| formula | space group | system | theory | remark | ⁶⁹Ga principal hyperfine coupling constant (smallest in magnitude) [MHz] | intermediate-magnitude principal value of the ⁶⁹Ga hyperfine tensor [MHz] | largest-magnitude principal value of the ⁶⁹Ga hyperfine tensor [MHz] |
|---|---|---|---|---|---|---|---|
| wurtzite GaN | P6₃mc | B-for-Ga substitution adjacent to a Ga-site vacancy, charge -2, spin 1/2, about C1 symmetry, nucleus: Ga with 4 N at 1.93 to 2.00 Å, 2.0 Å from the atom with the most spin | DFT-HSE06 | the isotropic part lacks core polarization | -89.7 | -95.2 | -101 |
| monoclinic Ga₂O₃ | - | C-for-O substitution adjacent to a C-for-O substitution, charge -1, spin 1/2, on the O site with 3 Ga at a mean 1.87 Å and the O site with 3 Ga at a mean 1.87 Å, about C2h symmetry, nucleus: Ga with 5 O at 1.96 to 2.25 Å and 1 C at 1.99 Å, 1.99 Å from the atom with the most spin, mean of 2 alike | DFT-HSE06 | the isotropic part lacks core polarization | -84.5 | -89.1 | -89.5 |